First-principles data

| crystal | symmetry | system | method | remark | result |
|---|---|---|---|---|---|
| single Ru atom adsorbed on monolayer 1T-HfSe$_2$ | - | - | DFT (PBEsol) | the same calculation in r2SCAN+rVV10 missed its lab check on metal adatoms | adsorption energy from the free atom (negative if bound) -5.517 eV |
| gaseous B(tBu)2 | - | name: bis(tert-butyl)boron | ωB97M-V//ωB97X-D3(BJ) | not checked against measurements | adiabatic ionization energy 5.37 eV |
| CH$_2$NH$_2$* dissociation to CH$_2$* + NH$_2$* on NiAl(100)-Al | - | - | harmonic transition-state theory on RPBE//rev-vdW-DF2 | - | log10 of the forward rate constant in s⁻¹ (200 °C) 1.6; log10 of the forward rate constant in s⁻¹ (300 °C) 3.8; log10 of the forward rate constant in s⁻¹ (400 °C) 5.4; log10 of the backward rate constant in s⁻¹ (300 °C, per site at unit coverages) -7.4 |
| lone Al ad-atom on Ir(100) | - | - | transition-state theory on PBEsol with r²SCAN+rVV10's prefactor | the same calculation in r2SCAN+rVV10 missed its lab check on barriers; the prefactor is assumed, and may be tenfold off | rate per path of exchange with a surface atom (25 °C) 4.2e-16 s⁻¹; rate per path of exchange with a surface atom (100 °C) 2e-10 s⁻¹; rate per path of exchange with a surface atom (250 °C) 0.00062 s⁻¹; rate per path of exchange with a surface atom (400 °C) 2.5 s⁻¹ |
| reaction Ti(CH3)2Cp2* → Ti(CH3)2(Cp)* + (Cp)* on Si-terminated C49-TiSi2(021) (axes a < c < b) | - | - | rev-vdW-DF2 | this method missed its lab check; the path may rise further; the barrier may be far too high, as the path may not begin at the reactant's lowest pose; only an estimate, as no saddle converged | activation barrier from the adsorbed reactant 1.47 eV; energy of the transition state relative to the gas-phase reactant 0.22 eV |
| Si:MgZnO$_2$ (Pmc2₁) at [Si] = 6.6×10²⁰ cm⁻³, i.e. 3.12% of the Zn sites | - | ordered-alloy model without spin-orbit coupling, periodic arrangement of neutral dopant atoms, undoped bulk r2SCAN cell dimensions | LAK on r²SCAN geometries | the same calculation in HSE06 missed its lab check | calculated change in the band gap (undoped host with as many electrons in jellium) -0.011 eV; rise of the absorption edge (undoped host with as many electrons in jellium) 1.085 eV; optical effective mass (undoped host with as many electrons in jellium) 0.504 m_e; unscreened plasma energy (undoped host with as many electrons in jellium) 1.90 eV |
| ruthenium | P6$_3$/mmc, #194 | pair of Cu atoms, each substituting for Ru,, cell with 96 lattice sites, actual separation 2.69 Å, nominal site separation 2.71 Å, 4 mutual host neighbours | RPBE on rescaled r²SCAN geometries | the same calculation in r2SCAN missed its lab check on indium's pairs in Cu and Ag | binding energy (positive if they attract) 0.198 eV |
| a-SiC:H with 42 at.% H (modeled as Si$_{40}$C$_{44}$H$_{60}$) | - | reaction Si-C + HCl → Si-Cl + H-C of one molecule with one Si-C bond, attack at Si with 1 H and 3 C nearest neighbors, breaking a typical 1.95 Å bond to C, which has 4 Si neighbors and bond angles of 108°, 109° and 110° with that bond | PBE0-D3(BJ) on r²SCAN+rVV10 geometries | the same calculation in r2SCAN+rVV10 missed its lab check on reaction energies; the glass is a bond-switching model | reaction energy (from the free gas and the empty glass, negative if favourable) -0.30 eV |
| C-substituted AlAs (F-43m, 1.56% C occupancy on the As site, 3.4×10²⁰ cm⁻³) | - | periodically doped with neutral impurities, r2SCAN cell parameters from before doping, excluding SOC | TASK on r²SCAN geometries | not checked against measurements | shift of the valence band edge on doping (aligned at the host's cores) 0.038 eV; spectral weight kept by the valence band edge 99 %; share of the valence band edge on C 1.0 %; shift of the conduction band edge on doping (aligned at the host's cores) 0.019 eV; spectral weight kept by the conduction band edge 99 %; share of the conduction band edge on C 0.4 % |
| amorphous In-Ga-Zn oxide (In:Ga:Zn = 3:2:1) | - | O atom (bonded to 1 In, 1 Ga and 2 Zn; 2.87 Å from the defect) at an O vacancy holding one H (charge +1; as H on metal; the missing O was bonded to 1 In, 1 Ga and 2 Zn; nearest metals Ga at 1.9 Å, Zn at 2.3 Å, In at 2.5 Å, Zn at 2.6 Å and Ga at 3.2 Å) | DFT (r2SCAN) | not checked against measurements; a learned potential made the glass; includes a lasting rearrangement of the glass; without the cell's charged background, about 0.2 eV higher per unit of positive charge; with the core hole its sign may differ | initial-state O 1s binding-energy shift (relative to its element's mean in the defect-free film) -0.34 eV; initial-state O 1s binding-energy shift (relative to the same atom without the defect) 0.22 eV |
| monoclinic ZrO2 | P21/c | Ca on Zr's site next to Cl on O's site, charge -2, spin 1/2, on the O site with 3 Zr at a mean 2.09 Å, about C1 symmetry, nucleus: Zr with 6 O at 2.05 to 2.29 Å and 1 Cl at 2.47 Å, with the most spin | r²SCAN on HSE06 geometries | hardly checked against measurements for such a metal; the orbital term is left out, and may be large; the isotropic part lacks core polarization; in a test radical the isotropic part was over 25% off the all-electron value | axial ⁹¹Zr hyperfine coupling b (A∥ = a + 2b) -7.98 MHz |
| Rh(acac)3* → Rh(CH$_3$C(O)CHC(CH$_2$)O)(acac)2* + H* step on rhodium (211) bearing 5.6 adsorbed O atoms per nm² | - | 1.78 nm² cell, acac: acetylacetonate | harmonic transition-state theory on rev-vdW-DF2 | this method missed its lab check on clean surfaces' barriers; may be too fast, as any rise to the separated fragments isn't counted | log10 of the forward rate constant in s⁻¹ (200 °C) 7.9; log10 of the forward rate constant in s⁻¹ (300 °C) 8.7; log10 of the forward rate constant in s⁻¹ (400 °C) 9.2 |
| Si2N2O | Cmc21 | Al on Si's site next to interstitial H, in its lowest form at each charge | hybrid DFT (HSE06) | the supercell may bias an open shell's anisotropy; not checked against measurements | change in formation energy at a hydrostatic volume change of -1.5% (charge +1, Fermi level at the valence band top) 24 meV; change in formation energy at a hydrostatic volume change of +1.5% (charge +1, Fermi level at the valence band top) -47 meV; change in formation energy at -2% biaxial strain in the (001) plane (charge +1, Fermi level at the valence band top) -37 meV; change in formation energy at -1% strain under uniaxial stress along [100] (charge +1, Fermi level at the valence band top) 7 meV; change in formation energy at +1% strain under uniaxial stress along [100] (charge +1, Fermi level at the valence band top) -18 meV |
| low-cristobalite SiO$_2$(101) with 4.9 single silanol groups per square nanometre | - | reaction O-Ni(iPr-amd)* + N2H4 → O-Ni(NHNH2)* + HiPr-amd (co-reactant's ligand exchange; following O-H* + Ni(iPr-amd)2 → O-Ni(iPr-amd)* + HiPr-amd; the grafted Ni is bonded to one O and one OH of the surface; iPr-amd = N,N'-diisopropylacetamidinato), 1.63 nm² slab cell | RPBE//r²SCAN+rVV10 | r2SCAN+rVV10 missed its lab check on barriers; a higher saddle may lie on the way; a spin crossing wasn't calculated; the reference surface isn't in its lowest form; the reference surface relaxed to a lower form; the surface rearranged as it relaxed | activation barrier (from the adsorbed state) 0.56 eV; transition-state energy (relative to the separated reactants) -0.23 eV; reverse barrier (from the adsorbed products) 0.23 eV |
| clean Al(111) | - | band of the Mo-F stretch of F bonded to Mo (mixed with the Al-F stretch of F bonded to Al and Mo; one mode per cell) at the reacting site after the step MoF6 → MoF5* + F*, lateral cell size 1.1 nm² | rev-vdW-DF2 | not checked against measurements; the product may have lower forms | infrared intensity (per cell, field normal to the surface) 140 km/mol |
| β-gallium oxide | - | complex formed by a Be-for-Ga substitution and a Ge-for-Ga substitution ($\mathrm{Be_{Ga}}$–$\mathrm{Ge_{Ga}}$), most stable geometry for each charge state | hybrid DFT (HSE06) | not checked against measurements | change in formation energy at a hydrostatic volume change of -1.5% (charge 0) -154 meV; change in formation energy at a hydrostatic volume change of +1.5% (charge 0) 145 meV; change in formation energy at -2% biaxial strain in the (001) plane (charge 0) -257 meV; change in formation energy at +2% biaxial strain in the (001) plane (charge 0) 238 meV; change in formation energy at -1% strain under uniaxial stress along [100] (charge 0) -10 meV; change in formation energy at +1% strain under uniaxial stress along [100] (charge 0) 8 meV |
| F occupying the oxygen site in a-InGaZnO$_4$ cooled from the melt at 270 K/ps | - | charge state +1, fluoride ion, F–In bond lengths 2.08 and 2.21 Å | DFT (r2SCAN) | a learned potential made the glass | highest harmonic wavenumber of the defect's atoms, with the host held 414 cm-1; Bader charge of that F -0.79 e |
| bare In0.5Ga0.5As(110) | - | O atom (in OH; bonded to H, and to Ga of the surface; accepting an H bond from O) of reacted H2O2 (split into OH (on As) and OH (on Ga)), coverage 0.69 per nm² | r²SCAN+rVV10 | the alloy is an ordered stand-in; other products may be lower | bond length O-H 0.96 Å; bond length O-Ga (to the surface) 1.87 Å; hydrogen-bond length from H to its acceptor (accepted from O) 1.62 Å; height above the adsorbate-free surface's top heavy atom 0.8 Å |
| amorphous gallium zinc oxide with an atomic Ga:Zn ratio of 2:1 | - | O atom (bonded to 2 Ga and 1 Zn at 1.84 to 2.04 Å), defect-free, melt-quenched sample 5 | r²SCAN with semicore states | such values missed their lab check; a learned potential made the glass | quadrupole coupling C_Q of ¹⁷O 4.93 MHz |
| amorphous SrTiO3 | - | reaction Sr-O + HCl → Sr-Cl + H-O of one molecule with one Sr-O bond, at one 2.5 Å bond picked as typical, with the attacked Sr bonded to 8 O, and the leaving O to 1 Ti and 3 Sr at angles of 94°, 106° and 114° to the bond | PBE0-D3(BJ) on r²SCAN+rVV10 geometries | a learned potential made the glass; the molecule falls apart with no barrier; the attacked bond doesn't fully break | calculated gap of the cell at Γ (in the product) 5.48 eV |
| cadmium selenide | F-43m, #216 | CTB on (111), rotation-type twin | HSE06 on r²SCAN geometries | - | step in an electron's potential energy across the fault (going towards the cation face) 0.028 eV |
| CdI$_2$-type ZnBr$_2$ layer stacked antiparallel on HfSe$_2$ in the AbC AcB configuration | - | sites labeled bottom to top, uppercase for anions and lowercase for cations, strained to the same lattice parameter | DFT (LDA) | not checked against measurements | interlayer spacing between the facing atomic planes 3.025 Å; electrostatic potential step (vacuum above minus below) 168.1 mV; interlayer shear mode of rigid layers 15.1 cm-1; interlayer breathing mode of rigid layers 29.7 cm-1 |
| lone Rh adatom at a square-microfaceted A step on Pt(111) | - | - | transition-state theory on r²SCAN+rVV10 with PBEsol's prefactor | this method missed its lab check on barriers; functionals disagree on its spin; the slab's magnetism may be an artefact; the prefactor is assumed, and may be tenfold off | rate per path of descending the step by exchange (25 °C) 1e+08 s⁻¹; rate per path of descending the step by exchange (100 °C) 7.6e+08 s⁻¹; rate per path of descending the step by exchange (250 °C) 7.7e+09 s⁻¹; rate per path of descending the step by exchange (400 °C) 2.8e+10 s⁻¹ |
| AlHCp adsorbed on Al/Cu-terminated θ-CuAl2(101) | - | - | rev-vdW-DF2 | some starts fell apart, so it may be short-lived | shortest bond from adsorbate Al to surface Cu 2.42 Å; shortest bond from adsorbate Al to surface Al 2.81 Å; shortest bond from adsorbate H to surface Al 1.76 Å; longest Al-C bond length within the adsorbate 2.35 Å; longest C-C bond length within the adsorbate 1.43 Å; Al-H bond length within the adsorbate 1.75 Å |